formula & space group & theory & density [g/cm³] & energy above competing phases [meV/atom] & cohesive energy [eV/atom] & states at Fermi level [per eV per atom] \\
\hline
Ca$_4$C$_3$ & P2/m, #10 & DFT-r2SCAN & 2.13 & 78 & 4.58 & 0.27 \\